First-principles data

compound & space group & case & functional & remark & result \\
\hline
V3Pd4 & P6/mmm & neutral O interstitial, 28-atom cell & DFT (PBEsol) & - & electronic density of states near the Fermi level (within about 0.4 eV) 0.795 states/eV per atom \\
CsMnAs & P4/nmm & Li substituting for Mn, 1 in 8 & SOGGA11 & doubtful: the cell's symmetry or starting geometry may have kept it from a lower structure & electronic density of states near the Fermi level (within about 0.4 eV) 0.518 states/eV per atom; spin polarization near the Fermi level 13.76 %; net μ_spin per cell 3.893 Bohr magnetons \\
Cr2Rh & Fd-3m & Mn(Cr), site fraction 1/16 & DFT (r2SCAN) & - & electronic density of states near the Fermi level (within about 0.4 eV) 0.835 states/eV per atom \\
Ta2VW3 & P4/mmm & (110) surface, 8.9 Å film & PET-OMat-S (machine-learned potential) & - & surface energy σ 2.73 J/m² \\
Hf2ZrSnSe8 & P2/m & Sb substituting for Se (site 3 of 4), 1 in 16 & r²SCAN+D3(BJ) & - & length of lattice vector a 6.584 Å; length of lattice vector b 3.771 Å; c-axis lattice parameter 12.64 Å; doped-site bond distance d_avg, averaged over the 3 nearest neighbours 2.964 Å; per-atom volume change ΔV/V0 1.770 % \\
CuHgSI & Pna21 & neutral Cu-on-S antisite, 32-atom cell, from the pure elements & PET-OMat-S (machine-learned potential) & - & formation energy E_f 1.55 eV \\
Cd2OS & P3m1 & neutral V(Cd) (next to 1 O), 36 atoms/cell & AM05 & doubtful & net μ_spin per cell 0.448 Bohr magnetons; maximum spin magnetic moment on a single atom 0.104 Bohr magnetons \\
PaRu2In & I4/mmm & biaxially strained by -0.8% in the (001) plane & DFT (PBEsol) & - & length of lattice vector a 4.630 Å; c-axis lattice parameter 6.702 Å \\
Ru3CuAl6 & Amm2 & neutral V(Al) (site 3 of 6), 30 atoms/cell & HSEsol & - & electronic density of states near the Fermi level (within about 0.4 eV) 0.272 states/eV per atom \\
HfTi2Mo9 & Immm & - & PET-MAD-S 1.6 (machine-learned potential) & - & Voigt–Reuss–Hill shear modulus 82.09 GPa; Hill Young's modulus EH 213.7 GPa; maximum zone-centre phonon frequency ω_max of the modelled cell 273.4 cm^-1; TiMo3–HfMo3 mixing energy (Immm endmembers as reference) 4.207 meV/atom; polycrystalline Poisson's ratio ν (Hill average) 0.302; vL (polycrystal) 5.450 km/s \\
MgZn3O4 & P21/m & N substituting for O (next to 3 Mg and 3 Zn), 1 in 16 & vdW-DF-cx & - & net μ_spin per cell 1 Bohr magnetons; maximum spin magnetic moment on a single atom 0.475 Bohr magnetons \\
PdSnSe2 & - & slab model of the (11-20) surface, thickness t ≈ 8 Å (ordered-cell indices), Pb substitution at the outermost Sn sites & DFT (PBEsol) & - & mean distance to the closest neighbouring atom 2.590 Å; thickness t measured between outermost atomic centres 6.075 Å; distance from a substituted site to the nearest host atom in the film 2.897 Å \\